Computed values

formula  system  method  remark  absolute IR intensity A per cell (E-field perpendicular to the surface) [km/mol]
amorphous SiO2 with 4.1 OH per nm²  band of the bend of OH bonded to Si (mixed with the Si-O stretch of OH bonded to Si; motion of the slab's own bonds; the lower in wavenumber of 2 such; 5 modes per cell) at the reacting site before the step O-H* + HfCl4 → O-HfCl3* + HCl, 1.5 nm² cell  rev-vdW-DF2  not checked against measurements; one small patch, and a learned potential made the glass  160